Calculated properties

Ir<sub>5</sub>Ni (space group P-6m2) / TPSS / density of states N(E) averaged over approximately E<sub>F</sub> ± 0.2 eV 1.310 states/eV per atom
Si<sub>2</sub>GeSn (space group P3m1), (0001)-plane biaxial strain: -4.5%, cell clamped out of plane / rVV10 / density of states N(E) averaged over approximately E<sub>F</sub> ± 0.2 eV 0.290 states/eV per atom / E(ε) − E(0) 46.65 meV/atom / mean biaxial stress (tension positive) -7.236 GPa
B2 YZn (space group Pm-3m) / r2SCAN (remark: doubtful) / density of states N(E) averaged over approximately E<sub>F</sub> ± 0.2 eV 0.883 states/eV per atom / average Fermi velocity 3.941 10⁵ m/s
TaZrRuN<sub>3</sub> (space group P-6) / PBE / density of states N(E) averaged over approximately E<sub>F</sub> ± 0.2 eV 0.590 states/eV per atom
Li<sub>2</sub>LaSn (space group Fm-3m) / r2SCAN / density of states N(E) averaged over approximately E<sub>F</sub> ± 0.2 eV 0.328 states/eV per atom / average Fermi velocity 6.910 10⁵ m/s
Nb<sub>2</sub>W<sub>2</sub>Mo (space group C2/m), (001)-plane biaxial strain: -3%, cell clamped out of plane / PBEsol / density of states N(E) averaged over approximately E<sub>F</sub> ± 0.2 eV 0.489 states/eV per atom / E(ε) − E(0) 56.67 meV/atom / mean biaxial stress (tension positive) -20.20 GPa
CaIn<sub>2</sub>Si<sub>2</sub> (space group P4mm) / WC (remark: doubtful) / density of states N(E) averaged over approximately E<sub>F</sub> ± 0.2 eV 0.174 states/eV per atom
TaWSe<sub>4</sub> (space group P-6m2), +1% (0001) biaxial strain / LDA / density of states N(E) averaged over approximately E<sub>F</sub> ± 0.2 eV 0.428 states/eV per atom